Simulation summary

crystal  case  functional  reacting Hf-Cl bond length in reactant 1 [Å]  first-reactant Mayer bond order for the Hf–Cl bond that undergoes reaction  Hf partial charge in the first reactant (Hirshfeld scheme) [e]  H–O bond length (reacting bond, second reactant) [Å]  H-O Mayer BO (reacting bond, reactant 2)
gas-phase reaction HfCl4 + Si(OOH)(OSiH3)3 → Hf(OOSi(OSiH3)3)Cl3 + HCl  second reactant: a molecular model of a hydroperoxide; surface modeled: silica  ωB97X-D3(BJ)  2.31  1.17  0.66  0.97  0.96